Calculated properties

The etch step H(g) → H (on the site's neighbour Ge), with the surface's Ge-Ge parted (the first reaction of H• near the Ge-Ge back bond of (*Ge)(*Si)(*SiH)GeH) on Si0.5Ge0.5(100)-(2×1), with one H on each dimer atom (near the site: one Ge that starts bonded to Si at 2.38, Ge at 2.44, Ge at 2.44 and Ge at 2.46 Å, 1.22 nm² cell) was studied in r2SCAN+rVV10 (remark: not checked against measurements; one random arrangement of the alloy), where its reaction energy (from the separated reactants to the product) equals -1.04 eV. Vacancy-mediated Pd diffusion in niobium(III) nitride [P-6m2] (replacing niobium, with a niobium-site vacancy as its partner) was studied in optB86b-vdW on r2SCAN geometries (remark: not checked against measurements), where its solute-vacancy binding energy (positive if they attract) equals 0.16 eV. gaseous SnF(OH) (name: fluoro(hydroxo)tin) was studied in binary-encounter-Bethe (BEB) theory on G0W0 levels//ωB97X-D3(BJ) (remark: this method missed its lab check), where its peak total electron-impact ionization cross section equals 6.94 Å². A Zr atom (bonded to 6 O at 1.98 to 2.30 Å; 2.4 Å from the defect's centre; 3.2 Å into the amorphous Hf0.5Zr0.5O2 from the SiO2/Hf0.5Zr0.5O2 interface nearest the channel's lower face) at an O vacancy (charge +2; 0.9 Å into the amorphous Hf0.5Zr0.5O2 from the SiO2/Hf0.5Zr0.5O2 interface nearest the channel's lower face) in a stack of film of Hf0.5Zr0.5O2 on SiO2-covered Si(001) was studied in PBEsol ΔSCF on HSE06 geometries (remark: atoms' shifts narrowly missed their lab check; one small model of the interface; includes a wider rearrangement of the stack; atoms move off their sites; without the defect, a final state kept from drawing electrons into an empty level; a final state kept from drawing electrons into an empty level), where its core-level Zr 3d binding-energy shift (relative to the same atom without the defect) equals -0.07 eV, its initial-state part of the Zr 3d shift (relative to the same atom without the defect) equals -0.07 eV and its final-state (screening) part of the Zr 3d shift (relative to the same atom without the defect) equals 0.00 eV.